We ran r2SCAN with semicore states on an In atom (bonded to 6 O at 2.12 to 2.36 Å) in InGaZnO₄ in a low-density amorphous state at 5.24 g/cm³ (quenched, defect-free, sample ID 2) (remark: such values missed their lab check, which had only other elements; a learned potential made the glass) and found that its quadrupole coupling constant C_Q of ¹¹⁵In is 129 MHz. We ran DFT (r2SCAN) on an In atom (bonded to 6 O; 3.91 Å from the defect) at an O vacancy (charge 0; the missing O was bonded to 1 In, 1 Ga and 1 Zn; nearest metals Zn at 1.5 Å, Ga at 1.7 Å, In at 2.1 Å, Ga at 2.9 Å and Zn at 3.5 Å) in a-InGaZnO (In:Ga:Zn = 2:1:1) (remark: such values missed their lab check, which had only other elements; a learned potential made the glass) and found that its quadrupole coupling constant C_Q of ¹¹⁵In is 97 MHz and its electric field gradient asymmetry parameter is 0.04. We ran DFT (r2SCAN) on an In atom (bonded to 6 O; 3.02 Å from the defect) at interstitial H (charge -1; as H on metal; nearest metals In at 1.8 Å, In at 2.0 Å, In at 2.9 Å, In at 2.9 Å and In at 3.0 Å) in a-In-Zn-O (cation ratio In:Zn = 1:1) (remark: such values missed their lab check, which had only other elements; a learned potential made the glass; usually not the lowest form at this charge) and found that its quadrupole coupling constant C_Q of ¹¹⁵In is -200 MHz and its electric field gradient asymmetry parameter is 0.69. When an In atom (bonded to 5 O; to 6 O without the defect; 3.63 Å from the defect) at interstitial H (charge -1; as H on metal; nearest metals In at 1.7 Å, In at 2.2 Å, Zn at 2.3 Å, Zn at 3.4 Å and In at 3.5 Å) in a-InGaZnO (In:Ga:Zn = 10:1:1) is calculated with LAK on r2SCAN geometries (remark: such values missed their lab check, which had only other elements; a learned potential made the glass; usually not the lowest form at this charge; includes a lasting rearrangement of the glass), the quadrupole coupling constant C_Q of ¹¹⁵In is 225 MHz.